Simulation summary

Task: estimate the ωB97X-D3(BJ) result for gaseous CHClI (name: chloroiodomethyl radical).
Answer: internuclear separation R(C–H) 1.080 Å, internuclear separation R(C–Cl) 1.688 Å, internuclear separation R(C–I) 2.035 Å, θ_Cl-C-H 118 degrees, θ_Cl-C-I 121 degrees and θ_H-C-I 119 degrees

Task: estimate the ωB97X-D3(BJ) result for the transition state of the gas-phase abstraction Si(CH3)3(N(CH3)2) + H → Si(CH2)(CH3)2(N(CH3)2) + H2 (doublet path).
Answer: interatomic distance R(C-H) of the cleaving bond 1.37 Å, C-H Mayer bond order (breaking bond) 0.45, d(H–H) of the forming bond 0.94 Å and Mayer bond order of the nascent H–H bond 0.51

Q: What does ωB97X-D3(BJ) give for the gas-phase abstraction Ir(acac)(cod) + OH → Ir(cyclo[CH2CH2CHCHCH2CHCHCH])(acac) + H2O (acac: acetylacetonate, cod: 1,5-cyclooctadiene)?
A: The d(C-H) for the reacting bond of reactant 1 is 1.10 Å, the C-H Mayer BO (reacting bond, reactant 1) is 0.94, the Hirshfeld stockholder charge of the first reactant's iridium atom is 0.20 e and the Hirshfeld charge q(C) at the first reactant's reaction site is -0.07 e.

Q: What does ωB97X-D3(BJ) give for the reactant complex of the gas-phase abstraction Ru(cymene)(tmm) + H → Ru(cyclo[C(C(CH3)2)CHCHC(CH3)CHCH])(tmm) + H2 (doublet; cymene: p-cymene, tmm: trimethylenemethane)?
A: The C–H separation for the bond that undergoes scission in the reaction is 1.10 Å, the Mayer bond order for the carbon–hydrogen bond that undergoes cleavage in the reaction is 0.92, the H–H distance (bond formed in the reaction) is 5.85 Å and the Mayer bond index for the H-H bond formed by the reaction is 0.00.